First-principles data

Compound; Symmetry; System; Method; Computed bandgap [eV]
La1 P1 S1; Pnma; -1.5% uniaxial strain along [100]; r²SCANh; 0.91
C5H10N2Te2; C2/c; at 6 GPa; HSE06+D3(BJ); 1.68
Co1 Cu3 Pt2; Pmmm; +1.5% biaxial strain in the (001) plane; LDA; 0.00
Nb3 Ta4 W1; P4/mmm; +0.8% uniaxial strain along [100]; r²SCAN-L; 0.00